{"formula": "Li2GeF6", "sg": "P321", "xc": "HSE06 with spin-orbit coupling", "offset of the lowest direct bandgap above the fundamental bandgap (HSE06 hybrid functional with spin–orbit interaction) [eV]": 0.00, "SOC-induced band gap narrowing (HSE06) [eV]": 0.00}
{"formula": "hexagonal K2GeF6", "sg": "P63mc, #186", "xc": "HSE06 with spin-orbit coupling", "offset of the lowest direct bandgap above the fundamental bandgap (HSE06 hybrid functional with spin–orbit interaction) [eV]": 0.00, "SOC-induced band gap narrowing (HSE06) [eV]": 0.01}